DFT results

At the HSE06//r2SCAN+rVV10 level, HCl-dosed hydroxylated m-HfO₂(001), 7.6 bridging OH/nm² before dosing and 3.8 HCl/nm² adsorbed (surface unit cell of 1.05 nm²) shows a highest occupied level of the slab (relative to vacuum) of -8.61 eV and a lowest unoccupied level of the slab (relative to vacuum) of -3.10 eV. At the r2SCAN level, the F-for-O substitution in amorphous In-Ga oxide with 1 In to every 1 Ga (O site, originally CN = 3 with r(O–Ga) = 1.88, 1.90 Å and r(O–In) = 2.18 Å, E_C − E_F = 0, w.r.t. ½F₂ and ½O₂) (remark: a learned potential made the glass; not checked against measurements; one site in one model; may include the glass's own relaxation) shows a formation energy (charge +1) of -0.48 eV and a formation energy (charge -1) of 1.03 eV. According to r2SCAN, B at the Σ9 (114)[1-10] symmetric tilt grain boundary in bcc Mo (most stable interstitial site, one solute atom per 0.84 nm²) (remark: this method missed its lab check) has a segregation energy from an interstitial site in bulk Mo (negative if bound) of -3.45 eV. According to rev-vdW-DF2, adsorbed CH₂C on the Ru/Si-terminated (110) surface of CsCl-type RuSi has a shortest bond from adsorbate C to surface Si of 1.84 Å, a shortest bond from adsorbate C to surface Ru of 2.07 Å, a C-C bond length within the adsorbate of 1.40 Å and a longest C-H bond length within the adsorbate of 1.10 Å. According to HISS, an As dangling bond (backed by one Al, one Ga and one In) near the interface of Al2O3 on As-terminated In0.5Ga0.5As(001) (1.1 Å into the In0.5Ga0.5As from interface 1, the upper As-terminated (001) face of In0.5Ga0.5As against Al2O3, total charge 0, reaction: As-H → bare As + H on a nearby anion) (remark: one path at one site in one model; not checked against measurements) has a forward barrier of 0.96 eV, a reverse barrier of 0.10 eV and a reaction energy (final less initial state) of 0.86 eV. At the ωB97X-D3(BJ) level, gaseous BF2I (name: difluoroiodoborane) shows a Hirshfeld charge on the B atom of 0.29 e, a Hirshfeld charge on each F atom of -0.13 e and a Hirshfeld charge on the I atom of -0.02 e. According to r2SCAN+rVV10 on rescaled rev-vdW-DF2 geometries, atomic hydrogen occupying a subsurface interstice of cobalt/silicon-terminated CoSi(100) (most stable subsurface site within 2.15 Å of the surface, 1.3 H per nm²) (remark: the same calculation in rev-vdW-DF2 missed its lab check on pure metals; the slab may have a lower magnetic state; the clean slab may be magnetic) has an absorption energy (H taken from gaseous ½ H2, negative if exothermic) of 0.64 eV. According to CCSD(T)//ωB97X-D3(BJ), bond breaking in a free HfI molecule to give neutral Hf and I atoms (remark: not checked against measurements; includes a large, rough spin-orbit shift; an atom's spin-orbit lowering may be too small) has a bond dissociation energy at 0 K of 3.45 eV.